Na2CuSbS4 in I-42m by HSEsol => lowest q = 0 optical phonon frequency ν_opt (minus sign if imaginary) 70.84 cm-1
Al2NP in Pmc2_1, No. 26, at 8 GPa by r2SCAN meta-GGA => lowest q = 0 optical phonon frequency ν_opt (minus sign if imaginary) 137.4 cm-1, directionally averaged lattice thermal conductivity κ_L at 300 K 69.15 W m-1 K-1, isotopically pure lattice thermal conductivity κ_pure at 300 K, averaged over x, y and z 69.17 W m-1 K-1
BaGeO3 in R-3, No. 148, +0.5% biaxial strain in the (11-20) plane by DFT (PBEsol) => lowest q = 0 optical phonon frequency ν_opt (minus sign if imaginary) 92.40 cm-1, one-third of the trace of the high-frequency dielectric tensor 4.216, static refractive index n(0) averaged over directions 2.053 [expt.: unstrained BaGeO3 (hexagonal): refractive index 1.678 (at 589 nm, least principal value)]
HgAl4As4Se in R3m, No. 160, on the lattice of HgGa4As4Se by HSE06 hybrid DFT => lowest q = 0 optical phonon frequency ν_opt (minus sign if imaginary) 28.01 cm-1
In6N3PAs2 in P31m, No. 157 by PET-MAD-S 1.6 (machine-learned potential) => lowest q = 0 optical phonon frequency ν_opt (minus sign if imaginary) 64.85 cm-1
RuCu3 in Pm-3m, No. 221 by DFT (PBEsol) => lowest q = 0 optical phonon frequency ν_opt (minus sign if imaginary) 159.3 cm-1, λ 0.410, electronic mean free path at T = 300 K 3.848 nm
Ga2B2P3Sb in R3m, No. 160 by r2SCAN meta-GGA => lowest q = 0 optical phonon frequency ν_opt (minus sign if imaginary) 72.30 cm-1
ZnTa2O6 in C2/m, No. 12 by DFT (PBEsol) => lowest q = 0 optical phonon frequency ν_opt (minus sign if imaginary) -116.1 cm-1, one-third of the trace of the high-frequency dielectric tensor 4.644, static refractive index n(0) averaged over directions 2.155
In4Ga2As3Sb3 in P3m1, No. 156, -0.5% uniaxial strain along [1-100] by r2SCAN meta-GGA => lowest q = 0 optical phonon frequency ν_opt (minus sign if imaginary) 25.62 cm-1
HfPtS4 in P-3m1, No. 164, +1% biaxial strain in the (0001) plane by SevenNet-0+D3(BJ) (machine-learned potential) => lowest q = 0 optical phonon frequency ν_opt (minus sign if imaginary) 30.27 cm-1
HfSnO4 in Pmn2_1, No. 31 by DFT (PBEsol) => lowest q = 0 optical phonon frequency ν_opt (minus sign if imaginary) 87.35 cm-1, one-third of the trace of the high-frequency dielectric tensor 6.184, static refractive index n(0) averaged over directions 2.487
Fe7Al2 in P-3m1, No. 164, +3.6% biaxial strain in the (0001) plane by EAM (force field) => lowest q = 0 optical phonon frequency ν_opt (minus sign if imaginary) 106.1 cm-1
Cu2InGaSe2S2 in Fmm2, No. 42, -2.25% uniaxial strain along [010], other dimensions held by SevenNet-0 (machine-learned potential) => lowest q = 0 optical phonon frequency ν_opt (minus sign if imaginary) 54.18 cm-1
alpha-Bi2SeO5 in Aem2, -1.6% biaxial strain in the (100) plane by r2SCAN+D3(BJ) => lowest q = 0 optical phonon frequency ν_opt (minus sign if imaginary) 25.09 cm-1
B4P2AsSb in R3m, No. 160 by r2SCAN meta-GGA => lowest q = 0 optical phonon frequency ν_opt (minus sign if imaginary) 98.51 cm-1, directionally averaged lattice thermal conductivity κ_L at 300 K 169.2 W m-1 K-1, κ_L (⊥ c, 300 K) 218.4 W m-1 K-1, isotopically pure lattice thermal conductivity κ_pure at 300 K, averaged over x, y and z 197.5 W m-1 K-1
Hf2TiN2 in R-3m by DFT (PBEsol) => lowest q = 0 optical phonon frequency ν_opt (minus sign if imaginary) 82.88 cm-1, basal-plane resistivity due to electron-phonon scattering at 300 K 88.05 μΩ·cm, phonon resistivity ρ_ph parallel to c at T = 300 K 54.09 μΩ·cm, λ 0.351, electronic mean free path at T = 300 K 3.810 nm